Within DFT-r2SCAN, AgIr2Y4 [#166] is found to have an electrons per atom (filled shells, Y 4d) of 2.1, a band centre from the Fermi level (filled shells, Y 4d) of -2.26 eV, an electrons per atom (filled shells, Ir 5d) of 8.1, a band centre from the Fermi level (filled shells, Ir 5d) of -2.62 eV, an electrons per atom (filled shells, Ag 4d) of 9.7 and a band centre from the Fermi level (filled shells, Ag 4d) of -5.63 eV.